Task: estimate the r2SCAN+rVV10 result for AgIn2AsS2 (space group I-4m2).
Answer: D_calc 5.17 g/cm³, energy relative to competing phases 54 meV atom⁻¹ and crystal binding energy relative to isolated atoms 3.41 eV/atom

Q: What does r2SCAN give for Cr2VTe4 (space group C2/m, monoclinic)?
A: The D_calc is 6.30 g/cm³, the energy relative to competing phases is 2 meV atom⁻¹, the crystal binding energy relative to isolated atoms is 3.47 eV/atom and the density of states at the Fermi level is 0.33 per eV per atom.

As measured, ZnGeP2 (I-42d) has a density of 4.175 g/cm³ (chalcopyrite).
Q: What does r2SCAN give for chalcopyrite ZnGeP2 (space group I-42d)?
A: The D_calc is 4.17 g/cm³, the energy relative to competing phases is -40 meV atom⁻¹ and the crystal binding energy relative to isolated atoms is 3.32 eV/atom.

Q: What does r2SCAN+rVV10 give for Rb2InGe4As7 (space group P21/m)?
A: The D_calc is 4.94 g/cm³, the energy relative to competing phases is 8 meV atom⁻¹ and the crystal binding energy relative to isolated atoms is 3.29 eV/atom.

Q: What does r2SCAN give for Cu2GeTe2Se (space group Cmc21)?
A: The D_calc is 5.91 g/cm³, the energy relative to competing phases is 46 meV atom⁻¹ and the crystal binding energy relative to isolated atoms is 3.27 eV/atom.

Q: What does r2SCAN+rVV10 give for Zn3SbI3 (space group Pm, monoclinic)?
A: The D_calc is 5.00 g/cm³, the energy relative to competing phases is 13 meV atom⁻¹ and the crystal binding energy relative to isolated atoms is 2.18 eV/atom.

Task: estimate the r2SCAN result for CrNi6Sn (space group P4/mmm, tetragonal).
Answer: D_calc 9.25 g/cm³, energy relative to competing phases 30 meV atom⁻¹, crystal binding energy relative to isolated atoms 4.37 eV/atom and density of states at the Fermi level 0.80 per eV per atom

Task: estimate the r2SCAN result for YMg2Cr3S8 (space group R-3m, rhombohedral).
Answer: D_calc 3.23 g/cm³, energy relative to competing phases 53 meV atom⁻¹ and crystal binding energy relative to isolated atoms 4.41 eV/atom